{"compound": "amorphous HfAlZrOx (Hf:Al:Zr = 60:20:20)", "method": "r2SCAN+rVV10", "remark": "a learned potential made the glass", "optical dielectric constant": 4.31, "static relative permittivity": 21.5}
{"compound": "amorphous H37B36Si27 at 2.069 g/cm³", "method": "r2SCAN+rVV10", "remark": "a learned potential made the glass", "optical dielectric constant": 11.6, "static relative permittivity": 16.2}
{"compound": "amorphous Ti₀.₈₈Ta₀.₁₂O₂.₀₆", "method": "r2SCAN+rVV10", "remark": "a learned potential made the glass", "optical dielectric constant": 5.49, "static relative permittivity": 31.4}
{"compound": "amorphous Si55Al27B11Ti7 oxide", "method": "r2SCAN+rVV10", "remark": "a learned potential made the glass; the cells have voids", "optical dielectric constant": 2.42, "static relative permittivity": 5.16}
{"compound": "amorphous Se₀.₅Sb₀.₃₁As₀.₁₉", "method": "r2SCAN+rVV10", "remark": "a learned potential made the glass", "optical dielectric constant": 11.3, "static relative permittivity": 25.5}
{"compound": "amorphous Zr₀.₅₃La₀.₄₇O₁.₇₇", "method": "r2SCAN+rVV10", "remark": "a learned potential made the glass", "optical dielectric constant": 4.34, "static relative permittivity": 25.0}
{"compound": "amorphous ZnGaInOx (Zn:Ga:In = 41:32:27)", "method": "r2SCAN+rVV10", "remark": "a learned potential made the glass", "optical dielectric constant": 4.04, "static relative permittivity": 14.6}
{"compound": "amorphous Al₀.₄Si₀.₃Y₀.₃O₁.₆₅", "method": "r2SCAN+rVV10", "remark": "a learned potential made the glass", "optical dielectric constant": 2.96, "static relative permittivity": 10.0}